DFT results

| Formula | Symmetry | System | Method | Result |
|---|---|---|---|---|
| alpha-PbF2 | - | - | GGA-PBEsol | hole mass (harmonic mean over directions) 1.735 m_e |
| Cr2S3 | R-3, no. 148 | ε_[0001] = +1.6%, uniaxial | DFT-LDA | mean transverse strain -0.455 % |
| MgFeO2 | R-3m, no. 166 | - | GGA-PBE | lattice constant a 2.988 Å; lattice constant c 15.18 Å; density 4.758 g/cm³; mean distance to the nearest neighbour 2.119 Å; shortest distance from Mg to its first shell of neighbours 2.099 Å; longest distance from Mg to its first shell of neighbours 2.099 Å |
| Ti2AlO4 | Fd-3m, no. 227 | - | PET-OMat-S (machine-learned potential) | volume 10 Å³ per atom |